r²SCAN predicts that Rh6CuNiAl4 [I4/mmm, #139] (+2.4% equibiaxial strain in (001)) has a total magnetic moment per atom of 0.2 Bohr magnetons per atom.
WC predicts that Mg5Zr4 [I4/mmm, #139] (+1% equibiaxial strain in (110)) has a calculated band-gap energy of 0.0 eV.
PET-OMAD-S (machine-learned potential) gives Sc2Ni2Zn [Immm, #71] (-0.75% equibiaxial strain in (010)) a volume of 15 Å³/atom.
GGA-PBEsol predicts that NbCuAl [Imma, #74] has a G_Hill of 103.7 GPa, a Hill Young's modulus E_H of 258.8 GPa, a Hill-averaged Poisson ratio of 0.248, a longitudinal wave velocity of the polycrystalline aggregate of 6.599 km s⁻¹, a transverse sound velocity v_t of the polycrystalline aggregate of 3.818 km s⁻¹ and a θ_D^el of 520.1 K.